DFT results

Q: What does optB88-vdW give for AlCl3 (space group R-3) (remark: doubtful)?
A: The me* is 0.50 m_e.

Q: What does r2SCAN+SOC give for trigonal CsCaSbBr₆ (space group P312)?
A: The me* is 1.46 m_e.

Task: estimate the r2SCAN+D3(BJ)-ATM result for tetragonal Fr₂MoOCl₅ (space group I4mm).
Answer: me* 2.40 m_e

Q: What does r2SCAN+rVV10 give for trigonal Ca₂MnI₆ (space group P3̄1m) (remark: doubtful)?
A: The me* is 1.64 m_e.

Q: What does r2SCAN+SOC give for trigonal Rb₂LiRhBr₆ (space group P3̄m1)?
A: The me* is 1.18 m_e.

Q: What does TASK give for Sb2SSeI2 (space group Pm)?
A: The me* is 0.31 m_e.

Task: estimate the GGA-PBEsol result for BaCaP2 (space group P-6m2) (remark: doubtful: the gap is so narrow that the bands may be inverted).
Answer: me* 0.28 m_e

Q: What does rVV10 give for monoclinic Hf₄Se₅S₃ (space group Pm)?
A: The me* is 0.42 m_e.

Task: estimate the r2SCAN+rVV10 result for orthorhombic SnSeCNF (space group Pnma).
Answer: me* 0.77 m_e

Q: What does GGA-PBEsol give for trigonal SrMg₂F₆ (space group P3̄1m)?
A: The me* is 0.53 m_e.

Task: estimate the r²SCAN result for tetragonal FrCs₂NbO₄ (space group I4̄2m).
Answer: me* 0.45 m_e

Task: estimate the rVV10 result for a nanosheet of monoclinic W₂Se₃Te (space group P2/m) (2 layers) (remark: doubtful).
Answer: me* 0.52 m_e

Task: estimate the HSEsol result for a nanosheet of monoclinic CaCdI₄ (space group C2/m) (2 layers) (remark: doubtful).
Answer: me* 0.43 m_e

Q: What does DFT-LDA give for rhombohedral ScSbSe₃ (space group R3m)?
A: The me* is 0.67 m_e.

Task: estimate the TASK result for orthorhombic TiSiC₂ (space group Pmc2₁) (remark: doubtful).
Answer: me* 0.60 m_e

Q: What does GGA-PBEsol give for Mg8Zn2S8TeSe (space group Cm)?
A: The me* is 0.20 m_e.

Task: estimate the r²SCAN result for tetragonal ScZrTaO₆ (space group P4₂nm).
Answer: me* 1.48 m_e

Task: estimate the GGA-PBEsol result for monoclinic PbGeGa₂F₁₀ (space group C2).
Answer: me* 0.61 m_e

Task: estimate the r²SCAN result for monoclinic K₂Al₂SeSTe₂ (space group C2).
Answer: me* 0.30 m_e

Q: What does r2SCAN+D3(BJ) give for AgBO2 (space group C2/c)?
A: The me* is 0.70 m_e.

Q: What does rVV10 give for rhombohedral CdBr₂ (space group R3̄m)?
A: The me* is 0.24 m_e.

Q: What does r²SCAN give for monoclinic Al₅GaNP₃As₂ (space group Pm)?
A: The me* is 0.23 m_e.

Q: What does r²SCAN give for monoclinic Cd₃ZnSe₃Te (space group Cm)?
A: The me* is 0.10 m_e.

Q: What does GGA-PBEsol give for monoclinic InAlGa₃BP₆ (space group Cm)?
A: The me* is 0.27 m_e.

Q: What does GLLB-SC give for tetragonal PH₄Br (space group P4/nmm)?
A: The me* is 0.50 m_e.

Task: estimate the GGA-PBEsol result for triclinic La₄AlGa₃O₁₂ (space group P1̄).
Answer: me* 0.57 m_e

Task: estimate the HSE result for tetragonal BaMgO₂ (space group P4/nmm).
Answer: me* 0.50 m_e

Task: estimate the r²SCAN result for tetragonal Mg₄MnSTe₄ (space group I4̄) (remark: doubtful).
Answer: me* 0.80 m_e

Task: estimate the GGA-PBEsol result for Li2SrAsH (space group Cmcm).
Answer: me* 0.72 m_e

Q: What does GGA-PBEsol give for Na3LiH4Se4 (space group P2)?
A: The me* is 0.35 m_e.

Task: estimate the r²SCAN result for rhombohedral Be₃HgTeS₃ (space group R3m).
Answer: me* 0.22 m_e

Task: estimate the rSCAN result for orthorhombic Rb₂GeClIBr₂ (space group Immm).
Answer: me* 0.12 m_e